- Al solute at the fcc Cu Σ5 (001) twist boundary, number of solute atoms per unit GB area = 1.56 nm⁻²: r2SCAN (remark: this method missed its lab check) segregation energy at the most stable site, relative to the most stable site in bulk Cu (negative = bound) -0.10 eV